First-principles data

[PET-OMAD-S (machine-learned potential)] Y6Zn5Al(010) (Cmmm, No. 65), 22.5 Å film: E_surf = 1.02 J m-2
[BEEF-vdW] ZrCrAlC(11-20) (P-6m2, No. 187), 7.7 Å film (remark: doubtful: it includes the strain energy of another functional's geometry): E_surf = 1.84 J m-2
[HSE06] IrRhZnSi (F-43m), (110) surface, 10.4 Å film (remark: doubtful: it includes the strain energy of another functional's geometry): E_surf = 1.34 J m-2
[LDA] GeSiO4(001) (P-42_1m, No. 113), 16.8 Å film (remark: doubtful: it includes the strain energy of another functional's geometry): E_surf = 2.91 J m-2
[HSE06] PdTl2(101) (I4/mcm, No. 140), 8.7 Å film (remark: doubtful: it includes the strain energy of another functional's geometry): E_surf = 0.50 J m-2
[PBEsol] gadolinium niobate(010) (P2/c, No. 13), 10.9 Å film: E_surf = 1.37 J m-2
[r²SCAN] Hf3ZnGa3(100) (C2/m, No. 12), 9.5 Å film: E_surf = 1.87 J m-2
[HSE12s] FeRh2In(110) (Fm-3m, No. 225), 8.7 Å film (remark: doubtful: it includes the strain energy of another functional's geometry): E_surf = 1.75 J m-2
[PBEsol] MgZnSe2(010) (Pmc2_1, No. 26), 14.2 Å film: E_surf = 0.45 J m-2
[r2SCAN+D3(BJ)] In3Al2N2P3(100) (Imm2, No. 44), 5.6 Å film: E_surf = 1.15 J m-2
[PBEsol] CrRu5(010) (Cm, No. 8), 5.3 Å film: E_surf = 3.61 J m-2
[HISS] La2Pd6P(0001) (R-3m, No. 166), 5.7 Å film (remark: doubtful: it includes the strain energy of another functional's geometry): E_surf = 1.02 J m-2